First-principles data

InN (indium nitride) (No. 186), Si substituting for N at the I1 intrinsic stacking fault on (0001), charge -1; DFT-r2SCAN; Bader charge on Si at the site closest to the fault plane -0.58 e; dNN(Si), site closest to fault plane 2.43 Å; Bader charge of Si far from the fault -0.60 e; dNN(Si) far from the fault 2.427 Å
Si(100)-(2×1), with one H on each dimer atom, Si atom (bonded to 3 H) of intact adsorbed SiH2, coverage 0.85 per nm²; r2SCAN on r2SCAN+rVV10 geometries (remark: at best metastable, as a reacted form is lower); initial-state Bader charge of Si (no core hole) 1.44 e; Si Bader charge (core-hole state, incl. hole charge) 1.01 e; adsorbate Bader electron gain in the core-hole state (overstates charge transfer) 0.41
BP (boron phosphide) (No. 216), Si_P at the (111) CTB, a rotation twin, charge -1; r2SCAN (VASP); Bader charge on Si at the site closest to the fault plane 2.0 e; minimum Si–B separation for the site nearest the fault plane 2.008 Å; off-site shift Δr(Si) at the site closest to the fault 0.00 Å; Bader charge of Si far from the fault 2.0 e; shortest Si–B bond length far from the fault 2.007 Å; Si off-site displacement (far from the fault plane) 0.00 Å
OH-terminated amorphous Al2O3 (7.2 OH nm⁻²), Si atom (bonded to H and 3 Cl, and to O of the surface) of intact adsorbed SiHCl3, coverage 0.90 per nm²; r2SCAN on r2SCAN+rVV10 geometries (remark: one small patch, and a learned potential made the glass; the surface is metastable, as it has a lower form; at best metastable, as a reacted form is lower; a bond of the surface opens); initial-state Bader charge of Si (no core hole) 2.88 e; Si Bader charge (core-hole state, incl. hole charge) 2.23 e; adsorbate Bader electron gain in the core-hole state (overstates charge transfer) 0.23
OH-terminated amorphous SiO2 (4.1 OH nm⁻²), Si atom (in C4H10OSi; bonded to O and C, and to 2 O of the surface) of the adsorbed product of the step O-H* + O-Si(nPr)(OMe)2* → (O)2Si(nPr)(OMe)* + MeOH (earlier: Si(nPr)(OMe)3 binds at O-H and loses OMe as MeOH), coverage 0.69 per nm²; r2SCAN on r2SCAN+rVV10 geometries (remark: one small patch, and a learned potential made the glass; the surface is metastable, as it has a lower form; the product may have lower forms); initial-state Bader charge of Si (no core hole) 3.09 e; Si Bader charge (core-hole state, incl. hole charge) 2.91 e; adsorbate Bader electron gain in the core-hole state (overstates charge transfer) 0.37
adsorbate-free (111) surface of CoSi2 with Si/Co/Si as its top three atomic layers, surface Si atom (bonded to 3 Co and 3 Si, and to N of the adsorbate; level with the adsorbate-free surface's top heavy atom) beside intact adsorbed HNMe2, coverage 0.91 per nm²; r2SCAN on r2SCAN+rVV10 geometries; initial-state Bader charge of Si (no core hole) 0.86 e; Si Bader charge (core-hole state, incl. hole charge) 0.01 e
bare NiSi(010), in the setting Pnma, whose b is the shortest axis, surface Si atom (bonded to 4 Ni and Si, and to C of the adsorbate; 0.1 Å above the adsorbate-free surface's top heavy atom) beside intact adsorbed MgCp2, coverage 0.89 per nm²; r2SCAN on r2SCAN+rVV10 geometries (remark: the thin slab distorts; the surface is metastable, as it has a lower form; partly dissociated, with a bond stretched by over 18%; at best metastable, as a reacted form is lower); initial-state Bader charge of Si (no core hole) 0.81 e; Si Bader charge (core-hole state, incl. hole charge) -0.04 e
4H-silicon carbide, Si-on-C antisite defect neighboring a vacant C site, 4H polytype, charge +2, on the C site with 4 Si at 1.89 Å, atom: Si with 4 Si at 2.15 to 2.20 Å, part of the defect; DFT-r2SCAN (remark: leaves out electrons in basins with no nucleus); ground-state partial charge on silicon from Bader analysis 1.41 e
β-Si3N4 (P63/m), vacancy of Si next to interstitial H, charge -3; DFT-r2SCAN; Si Bader charge (mean of 2 atoms, 3.1 Å from defect centre) 3.07 e; N Bader charge (mean of 2 atoms, 3.2 Å from defect centre) -2.31 e; Si Bader charge (mean of 2 atoms, 3.2 Å from defect centre) 3.07 e
pristine RuAl(110), Si atom (bonded to 2 N and 2 C) of intact adsorbed SiMe2(NMe2)2, coverage 1.00 per nm²; r2SCAN on r2SCAN+rVV10 geometries; initial-state Bader charge of Si (no core hole) 2.88 e
Re (rhenium) (No. 194), Si diffusion by exchange with a vacancy, on Re's site, paired with a vacancy of Re; DFT-r2SCAN; q_Bader(Si) at the transition state 0.01 e; m_Si at the TS 0.0 μ_B; relaxation volume at the saddle point -5.3 Å3; closest Si-Re contact in the saddle-point configuration 2.55 Å
Ru(0001)-(2×2) with 0.25 ML of O in hcp sites, Si atom (bonded to 3 H, and to 3 Ru of the surface) of intact adsorbed SiH3, coverage 0.99 per nm²; r2SCAN on r2SCAN+rVV10 geometries (remark: at best metastable, as a reacted form is lower); initial-state Bader charge of Si (no core hole) 1.90 e; Si Bader charge (core-hole state, incl. hole charge) 0.88 e; adsorbate Bader electron gain in the core-hole state (overstates charge transfer) 1.11
bare (0001)-oriented cobalt surface, Si atom (in Cl2Si; bonded to 2 Cl, and to 2 Co of the surface) of reacted SiH2Cl2 (split into Cl2Si (on Co) and 2 × H (on Co)), coverage 1.19 per nm²; r2SCAN on r2SCAN+rVV10 geometries (remark: other products may be lower); initial-state Bader charge of Si (no core hole) 1.61 e; Si Bader charge (core-hole state, incl. hole charge) 0.77 e; adsorbate Bader electron gain in the core-hole state (overstates charge transfer) 1.41
clean, dimerized Si0.5Ge0.5(100) with p(2x2) dimer buckling, surface Si atom (bonded to 3 Ge, and to C of the adsorbate; 0.4 Å below the adsorbate-free surface's top heavy atom) beside reacted AlMe3 (split into C2H6Al (on Ge and Si) and CH3 (on Si)), coverage 0.82 per nm²; r2SCAN on r2SCAN+rVV10 geometries (remark: one random arrangement of the alloy; other products may be lower); initial-state Bader charge of Si (no core hole) 1.05 e; Si Bader charge (core-hole state, incl. hole charge) 0.02 e
Ir (iridium) (No. 225), substitutional Si dopant; DFT-r2SCAN; Si Bader charge 1.00 e; magnetic moment on the Si atom 0.0 μ_B; relaxation volume ΔV_rel -1.8 Å3; shortest Si-Ir interatomic distance 2.69 Å
Rh (Fm-3m), Si on Rh's site; DFT-r2SCAN; Si Bader charge 0.64 e; magnetic moment on the Si atom 0.0 μ_B; relaxation volume ΔV_rel -1.7 Å3; shortest Si-Rh interatomic distance 2.66 Å